Computed values

Calculations on PdSe (space group R-3m) (on the lattice of PtSe) with PBEsol+DMFT yield a largest lasting moment of a d shell in the paramagnet of 0.031 μB, a largest instantaneous moment of a d shell of 0.865 μB and a mass enhancement of the quasiparticles of 1.038.

With PBEsol+DMFT, we obtain for monoclinic Ti3V2N4 (space group C2/m, No. 12) a largest lasting moment of a d shell in the paramagnet of 0.084 μB, a largest instantaneous moment of a d shell of 1.807 μB and a mass enhancement of the quasiparticles of 1.235.

With PBEsol+DMFT, we obtain for HfNiGe (space group Pnma) a largest lasting moment of a d shell in the paramagnet of 0.022 μB, a largest instantaneous moment of a d shell of 1.010 μB and a mass enhancement of the quasiparticles of 1.157.

With PBEsol+DMFT, we obtain for A15 Ti3Ir (space group Pm-3n, No. 223) a largest lasting moment of a d shell in the paramagnet of 0.203 μB, a largest instantaneous moment of a d shell of 1.632 μB and a mass enhancement of the quasiparticles of 1.194.